DFT results

formula	symmetry	method	D_calc [g/cm³]	formation energy with respect to competing phases [meV per atom]	E_coh [eV/atom]	N(EF) [per eV per atom]
LaCu2Al5	Immm	r2SCAN	4.75	-18	4.13	0.29